Computed values

crystal	space group	system	theory	remark	result	experiment
Ag	Fm-3m	-	DFT (PBEsol)	-	elastic constant C44 53.24 GPa	C44 46.1 GPa (A1, single crystal, 298 K, adiabatic)
BiInLi2S4	C2/m	-	DFT (PBEsol)	-	mean distance from the In site to its 6 nearest neighbours 2.653 Å	-
GeSSe	-	nanosheet	DFT (PBE)	doubtful	ionization potential 6.06 eV	-
Ti4InAlO2	P-6m2	-1.6% biaxial strain in the (10-10) plane	CHGNet 0.3.0 (machine-learned potential)	-	volume 14.0 Å³/atom	-